Calculated properties

According to r2SCAN, MnAs₂O₆ in No. 193 has a density of 5.23 g/cm³, an energy above competing phases of 23 meV/atom and a cohesive energy of 4.39 eV/atom.